Calculated properties

Compound & Symmetry & System & Theory & Remark & Result \\
\hline
Ba$_{2}$MgC$_{6}$O$_{6}$N$_{6}$ & R$\bar{3}$ & $\mathrm{S_{N}}$ center & r2SCAN with HSE06 band edges & further charges may be stable & E$_{ZPL}$ (hole capture, initial charge 0) 3.95 eV; relaxation energy E$_{rel}$ (hole capture, initial charge 0) 0.71 eV; mean phonon energy E$_{ph}$ for capture of a hole by the 0 charge state 106 meV; HR factor S, lower limit (h⁺ capture, charge state 0) 6.7; classical nonradiative hole-trapping barrier (defect charge 0 before capture) 3.69 eV; PL peak position for radiative hole capture by the 0 charge state 3.24 eV \\
β-Si$_{3}$N$_{4}$ & - & $\mathrm{Ti_{Si}}$–$\mathrm{C_{Si}}$ pair & PBE0 & some electrons of C_Si–Ti_Si(-4) may be the host's own; C_Si–Ti_Si(-4) may not be converged & (3−/4−) CTL above the VBM 5.92 eV \\